FePt₂Ni₅ (No. 123) was studied in EAM (force field) (remark: without LO-TO splitting), where its highest phonon wavenumber at q = 0 (without LO–TO splitting) equals 284 cm^-1.
Zr2Ag (I4/mmm) (at 1.5 GPa) was studied in SCAN, where its DOS within ~0.2 eV of EF equals 0.534 states/eV per atom and its average vF equals 4.679 10⁵ m/s.
Within GGA-PBEsol, MnFeCoNi (No. 25) (+1.6% uniaxial strain parallel to [100]) is found to have a net magnetic moment μ of 0.00 μB per atom. As measured, unstrained MnFeCoNi (fcc, Fm-3m) has a saturation moment per atom of 0.19 μB (as-cast, not at 0 K).
Within PET-OMat-S (machine-learned potential), Si₅P₆O₂₅ (No. 148) is found to have a V/N of 12.4 Å³ per atom.
rhombohedral indium sesquioxide was studied in GGA-PBE, where its theoretical bandgap energy equals 1.02 eV. When In2O3 (R-3c) is measured, the optical gap is 3.7 eV (corundum (α)).
Within rVV10, WMoSTe3 (P3m1) (+2% uniaxial strain along [1-100]) is found to have a strain averaged over the two transverse directions of -0.397 %.
Within r2SCAN+rVV10, GaB₃N₂As₂ (No. 156) is found to have a ΔEf of 0.40 eV atom⁻¹.
Within LDA, ordered MgSe₀.₂₅Te₀.₇₅ (No. 156) (-1.5% equibiaxial strain in (0001), other strain components zero) is found to have a frequency of the lowest Γ-point optical mode (negative values denote imaginary frequencies) of 26.31 cm^-1 and a one-third of the trace of the high-frequency dielectric tensor of 5.495.
ordered Cd₀.₈Hg₀.₂S (No. 156) (P3m1 ordering, 20% unlike pairs) was studied in Stillinger-Weber (force field), where its V/N equals 24.9 Å³ per atom.
Eu₄HgSnS₆ (No. 164) was studied in PET-OMat-S (machine-learned potential), where its V/N equals 25.4 Å³ per atom.
Within GGA-PBEsol, Nb₃MoO₈ (No. 21) is found to have a DOS within ~0.4 eV of EF of 0.170 states/eV per atom.
Within GGA-PBE, Sr₃CrN₃ (No. 176) (+2% uniaxial strain parallel to [0001]) is found to have a strain averaged over the two transverse directions of -0.761 %.